First-principles data

[r2SCAN meta-GGA] Pd6PtIn [C2/m]: bandwidth of hyperbolic dispersion = 0.00 eV
[r2SCAN + SOC] tetragonal Fe₈Si [I4/mmm, No. 139]: anisotropy constant K = -1.08 MJ/m³, anisotropy energy E_ani = -0.089 meV per magnetic atom
[HSE06 + SOC] monoclinic Sr₂Mg₂As₃ [C2/m, No. 12]: intrinsic Seebeck coefficient along the least conductive principal axis at 900 K = 17 μV K⁻¹
[r2SCAN meta-GGA] Y4GaAl [C2/c]: magnitude of C_Q(Al) = 9.87 MHz, highest nuclear quadrupole resonance frequency of aluminum = 2.80 MHz
[r2SCAN + SOC] monoclinic Co₆NiPd [C2/m, No. 12]: anisotropy constant K = 0.0057 MJ/m³, anisotropy energy E_ani = 0.0005 meV per magnetic atom
[r2SCAN+rVV10] La4IrPSe2 [P2/m]: V_zz(Ir) = 35.8 ×10²¹ V/m², η of the EFG at Ir = 0.22, magnitude of C_Q(Ir) = 706 MHz, highest nuclear quadrupole resonance frequency of iridium = 356 MHz
[r2SCAN meta-GGA] monoclinic PdPt₃Sb₂ [C2/m, No. 12]: η of the EFG at Pd = 0.40
[r2SCAN meta-GGA] Ba2Mg4AuGe3 [P-4m2]: V_zz(Au) = 34.4 ×10²¹ V/m², η of the EFG at Au = 0.00
[HSE06 hybrid DFT] Ba₂.₂₅Sr₀.₇₅GeO [Pnma, No. 62], chemically disordered alloy: calculated bandgap energy = 0.58 eV
[r2SCAN meta-GGA] monoclinic CuFeAu₂O₆ [C2/c, No. 15]: antiferromagnetic-to-paramagnetic transition temperature = 142 K, T_ord (mean field) = 275 K, Weiss temperature θ_W = -267 K, magnon bandwidth W = 49 meV, fastest spin-wave speed = 15 km/s, lowest magnon velocity = 9.6 km/s
[r2SCAN + SOC] hexagonal La₃MnAl₃Si₂ [P6̄2m, No. 189]: orbital moment of La for c-axis magnetisation = -0.005 μB, orbital moment of Mn for c-axis magnetisation = -0.009 μB, Mn orbital magnetic moment (spin quantization axis along a) = 0.004 μB
[r2SCAN meta-GGA] rhombohedral Ba₄GdMn₃O₁₂ [R3̄m, No. 166]: T_ord (mean field) = 92 K, Weiss temperature θ_W = 24 K, spin-wave exchange stiffness D = 39 meV Å², A_ex = 0.50 pJ/m
[r2SCAN with HSE06 band edges] Zn4SeS3 [R3m], Gd on Zn's site, site 3a at 0 0 0.75, in the growth that favours it most: formation energy with the Fermi level at midgap = 1.35 eV
[r2SCAN meta-GGA] tetragonal CePtGa₃ [I4mm, No. 107]: V_zz(Pt) = -1.44 ×10²¹ V/m², η of the EFG at Pt = 0.44
[r2SCAN meta-GGA] hexagonal Y₂IrSi₃ [P6₃/mmc, No. 194], 193Ir Mössbauer spectrum: Ir quadrupole splitting = 5.06 mm/s, V_zz(Ir) = 32.8 ×10²¹ V/m², η of the EFG at Ir = 0.00
[r2SCAN meta-GGA] tetragonal Nb₂VCo₉ [P4/mmm, No. 123]: spin-wave exchange stiffness D = 562 meV Å², A_ex = 8.8 pJ/m
[r2SCAN meta-GGA] monoclinic NaCrPuO₆ [P2₁/c, No. 14]: magnetic moment = 0.33 μ_B/atom
[r2SCAN meta-GGA] cubic YbMgNi₄ [F4̄3m, No. 216]: DOS(E_F) = 1.29 per eV per atom, band-structure Sommerfeld coefficient γ_band = 18.24 mJ/(mol K²)
[r2SCAN + SOC] monoclinic CuFeV₂O₇ [C2, No. 5]: anisotropy constant K = 0.056 MJ/m³
[r2SCAN shifted to the HSE06 gap] orthorhombic Sr₂BeUS₅ [Cmc2₁, No. 36]: birefringence at 589 nm = 0.953
[r2SCAN meta-GGA] tetragonal AgAuZn₂ [P4/mmm, No. 123], 197Au Mössbauer spectrum: Au quadrupole splitting = 0.75 mm/s, V_zz(Au) = 7.10 ×10²¹ V/m², η of the EFG at Au = 0.00
[r2SCAN+rVV10 with HSE06 band edges] α-silicon nitride-structured silicon nitride (101̄0) covered by gold(111): barrier height Φ_Bn = 4.69 eV
[r2SCAN meta-GGA] Hf2Pd3Au3 [R32]: V_zz(Hf) = 0.85 ×10²¹ V/m², η of the EFG at Hf = 0.00, magnitude of C_Q(Hf) = 69.1 MHz, highest nuclear quadrupole resonance frequency of hafnium = 14.8 MHz
[r2SCAN with HSE06 band edges] orthorhombic indium gallium zinc oxide [Cmcm, No. 63], Mg dopant on an In site (Mg_In), in the growth that favours it most (remark: further charges may be stable): formation energy with the Fermi level at midgap = 1.09 eV
[r2SCAN + SOC] VPd6Zn [P4/mmm]: orbital moment of V for c-axis magnetisation = 0.020 μB, V orbital magnetic moment (spin quantization axis along a) = 0.013 μB
[r2SCAN + SOC] Y2CoRuZn [Imm2]: anisotropy constant K = 0.029 MJ/m³, anisotropy energy E_ani = 0.018 meV per magnetic atom
[r2SCAN+rVV10] Ima2 Sr2In2O5(100) on I-42d ZnSiAs2(101): interface separation energy = 1.16 J m⁻², interface dipole potential step ΔV = -1.50 eV
[r2SCAN meta-GGA] tetragonal Ni₂AuIn [P4/mmm, No. 123]: magnitude of C_Q(Au) = 149 MHz, highest nuclear quadrupole resonance frequency of gold = 74.6 MHz
[r2SCAN + SOC] CoRh2Pt6 [Fmmm]: orbital moment of Co for c-axis magnetisation = 0.072 μB, orbital moment of Rh for c-axis magnetisation = 0.057 μB, orbital moment μ_L of Co for b-axis magnetisation = 0.041 μB, orbital moment μ_L of Rh for b-axis magnetisation = 0.033 μB
[r2SCAN meta-GGA] hexagonal Mg₂Ir₃Zn [P6₃/mmc, No. 194], 193Ir Mössbauer spectrum: Ir quadrupole splitting = -4.36 mm/s, V_zz(Ir) = -28.2 ×10²¹ V/m², η of the EFG at Ir = 0.15
[r2SCAN meta-GGA] trigonal Mn₂C [P3̄1m, No. 162]: rigidity modulus = 68.3 GPa, Young modulus = 180 GPa, ν = 0.32, K = 164 GPa, universal anisotropy = 0.49
[r2SCAN + SOC] rhombohedral NiRuRhIr [R3m, No. 160]: Rh orbital magnetic moment (spin quantization axis along a) = 0.015 μB, Ir orbital magnetic moment (spin quantization axis along a) = 0.003 μB